Within r²SCAN, a (100)-oriented surface of rutile-type iridium oxide (9.0 Å slab) (remark: doubtful: it includes the strain energy of another functional's geometry) is found to have a surface energy γ of 2.38 J m-2.

A (110)-oriented surface of Mn2CoAl [P4mm] (4.0 Å slab) was studied in GGA-PBEsol (remark: doubtful), where its surface energy γ equals 2.41 J m-2.

A (11-20)-oriented surface of RaCa2As2 [P-3m1] (9.7 Å slab) was studied in GGA-PBEsol, where its surface energy γ equals 0.69 J m-2.

A (110)-oriented surface of Ir4Rh [I4/m] (8.5 Å slab) was studied in PET-OMAD-S (machine-learned potential), where its surface energy γ equals 3.41 J m-2.

Within PET-MAD-S 1.6 (machine-learned potential), the (10-10) surface of TaIrAl [P-62m] (19.3 Å film) is found to have a surface energy γ of 2.56 J m-2.

A (100)-oriented surface of Au3Al2 [Pnma] (6.0 Å slab) was studied in r²SCAN, where its surface energy γ equals 1.04 J m-2.

Within PBEsol+SOC, a (110)-oriented surface of Co5InAl4 [P4/mmm] (4.0 Å slab) is found to have a surface energy γ of 2.18 J m-2.

Within DFT-LDA, a (110)-oriented surface of Mg2CdN2 [I4/mmm] (4.4 Å slab) (remark: doubtful: it includes the strain energy of another functional's geometry) is found to have a surface energy γ of 0.94 J m-2.

Within GGA-PBEsol, a (11-20)-oriented surface of CdGaSbSe [R3m] (6.5 Å slab) is found to have a surface energy γ of 0.44 J m-2.

Within WC, the (110) surface of NbVMo2 [Fm-3m] (8.8 Å film) (remark: doubtful: it includes the strain energy of another functional's geometry) is found to have a surface energy γ of 2.95 J m-2.

The (10-10) surface of MgLaAu4Zn2 [R-3m] (3.9 Å film) was studied in r²SCAN, where its surface energy γ equals 0.98 J m-2.

Within GGA-PBEsol, the (110) surface of Fe3CoPtNi [P4mm] (3.7 Å film) is found to have a surface energy γ of 2.49 J m-2.

A (11-20)-oriented surface of InGa3N2Sb2 [R3m] (5.7 Å slab) was studied in HSE (remark: doubtful: it includes the strain energy of another functional's geometry), where its surface energy γ equals 0.20 J m-2.

Within GGA-PBEsol, a (100)-oriented surface of SrCu2As2 [P4/nmm] (8.5 Å slab) is found to have a surface energy γ of 0.86 J m-2.

A (11-20)-oriented surface of YNi2Cu [R-3m] (8.1 Å slab) was studied in SOGGA (remark: doubtful: it includes the strain energy of another functional's geometry), where its surface energy γ equals 1.85 J m-2.

A (0001)-oriented surface of YBiO3 [R-3] (9.8 Å slab) was studied in rSCAN (remark: doubtful: it includes the strain energy of another functional's geometry), where its surface energy γ equals 0.92 J m-2.

Within HSEsol, a (100)-oriented surface of SrPdAl3 [I4mm] (10.8 Å slab) (remark: doubtful: it includes the strain energy of another functional's geometry) is found to have a surface energy γ of 1.17 J m-2.

Within r2SCAN+SOC, the (110) surface of HfZr3N4 [P4/mmm] (6.8 Å film) (remark: doubtful: it includes the strain energy of another functional's geometry) is found to have a surface energy γ of 1.56 J m-2.

A (100)-oriented surface of SrCaSi4 [I-4m2] (6.5 Å slab) was studied in MACE-MPA-0 (machine-learned potential), where its surface energy γ equals 0.75 J m-2.

Within MACE-MPA-0 (machine-learned potential), the (100) surface of Y4SiGeS2 [I-4m2] (11.3 Å film) is found to have a surface energy γ of 0.79 J m-2.

Within HSE, the (110) surface of Hf3Cu [P4/mmm] (4.4 Å film) (remark: doubtful: it includes the strain energy of another functional's geometry) is found to have a surface energy γ of 1.73 J m-2.

Within HSE, a (10-10)-oriented surface of Mg3La3Pt2Pd [P-62m] (19.8 Å slab) (remark: doubtful: it includes the strain energy of another functional's geometry) is found to have a surface energy γ of 1.03 J m-2.

Within GGA-PBEsol, a (100)-oriented surface of Pt7Ag5 [P2/m] (11.9 Å slab) is found to have a surface energy γ of 1.90 J m-2.

A (100)-oriented surface of NbW2Mo8 [C2/m] (16.8 Å slab) was studied in GGA-PBEsol, where its surface energy γ equals 3.82 J m-2.